Calculated properties

Formula, Symmetry, Theory, Remark, Highest-frequency Γ mode without LO–TO splitting [cm^-1]
tetragonal SrSnO3, I4/mcm, r²SCAN, without LO-TO splitting, 772
RbNaSiO3, P21, r²SCAN, without LO-TO splitting, 1027
ZnSb2O3Cl2, R32, r2SCAN+D4, without LO-TO splitting, 710
K2AgBi, Cmcm, r2SCAN+rVV10, without LO-TO splitting, 171
orthorhombic lithium tetrahydridoborate, P2_12_12_1, r²SCAN, without LO-TO splitting, 2492
CsNa2AsS4, I-42m, r2SCAN+rVV10, without LO-TO splitting, 408
TlHgBr3, P4/mmm, r2SCAN+rVV10, without LO-TO splitting, 190
tetragonal NaBBr4, I4_1/a, r2SCAN+rVV10, without LO-TO splitting, 608
cubic Ag3TaTe4 (silver tantalum telluride), P-43m, r2SCAN+rVV10, without LO-TO splitting, 199
monoclinic Th2Si(P2O7)3, P2_1/m, r²SCAN, without LO-TO splitting, 1283
orthorhombic potassium metaplumbate, Cmc2_1, r²SCAN, without LO-TO splitting, 594
KLi5Se3, Amm2, r2SCAN+rVV10, without LO-TO splitting, 455
cubic RhAsS, P2_13, r²SCAN, without LO-TO splitting, 383
monoclinic AgPbMgF5 (silver lead magnesium fluoride), Pm, r²SCAN, without LO-TO splitting, 498
rhombohedral thallium bismuth disulfide, R-3m, r²SCAN, without LO-TO splitting, 243
AlVO4, P2/c, r2SCAN+rVV10, without LO-TO splitting, 863
Ca2TiO4, Pmc21, r²SCAN, without LO-TO splitting, 821
orthorhombic CsCuZrSe3 (cesium copper zirconium selenide), Cmcm, r2SCAN+rVV10, without LO-TO splitting, 233
Na2BeF4, Pnma, r2SCAN+rVV10, without LO-TO splitting, 910
hexagonal Dy3CuGeS7, P6_3, r²SCAN, without LO-TO splitting, 428
Lu2AgCuTe4, Cm, r2SCAN+rVV10, without LO-TO splitting, 164
tetragonal lithium scandium oxide, I4_1/amd, r²SCAN, without LO-TO splitting, 524
tetragonal Rb2CdF4 (rubidium cadmium fluoride), I4/mmm, r2SCAN+rVV10, without LO-TO splitting, 449
SrCd2As2, P-3m1, r²SCAN, without LO-TO splitting, 165